We ran r²SCAN on NbK₃O₄ (I4̄2m) and found that its atomic volume is 21.6 A^3/atom.

Experiment gives As2Te3 (C2/m) a density of 6 g/cm³ (300 K). When As₂Te₃ (Pmn2₁) is calculated with rev-vdW-DF2, the ρ is 5.24 g/cm³.